1. K2PbUBr8 (space group P2/m): r²SCAN+U net moment 0.17 μB per atom
2. Mg4Sc3Si8O24 (space group P2, no. 3): DFT-r2SCAN net moment 0.00 μB per atom